Calculated properties

rev-vdW-DF2 gives the band of the antisymmetric C-H stretch of CH3 bonded to C (6 modes per cell) at the reacting site after the step O-H* + Hf(OEt)4 → O-Hf(OEt)3* + EtOH on hydroxylated (101) face of α-cristobalite SiO$_{2}$ with 4.9 OH nm⁻² present as single silanols (A$_{cell}$ = 1.6 nm²) (remark: the product may have lower forms) a mean bond length ⟨r⟩ of the stretching bonds of 1.102 angstrom.
r²SCAN+rVV10 predicts that the band of the Si-N stretch of NH2 bonded to Si (one mode per cell) at the reacting site after the step N-Hf(NH2)(NMe2)2* + NH3 → N-Hf(NH2)2(NMe2)* + HNMe2 (earlier: Hf(NMe2)4 binds at N-H and loses NMe2 as HNMe2, then NH3 replaces the grafted group's NMe2 with NH2, releasing HNMe2) on β-Si$_{3}$N$_{4}$(0001) with 6.0 NH$_{2}$/nm² and 6.0 NH/nm² (A$_{cell}$ = 1.5 nm²) (remark: the product may have lower forms) has a mean bond length ⟨r⟩ of the stretching bonds of 1.710 angstrom and an axial component of the bond's Cartesian interatomic force constant of 21.7 eV/Å².
r²SCAN+rVV10 gives the band of the symmetric C-H stretch of CH3 bonded to O (3 modes per cell) at the reacting site after the step Si-H* + Hf(OMe)4 → Si-Hf(OMe)3* + MeOH on Si(100)-(2×1):H with one H bonded to each Si of every dimer (A$_{cell}$ = 1.2 nm²) (remark: the product may have lower forms) a mean bond length ⟨r⟩ of the stretching bonds of 1.095 angstrom and an axial component of the bond's Cartesian interatomic force constant of 29.0 eV/Å².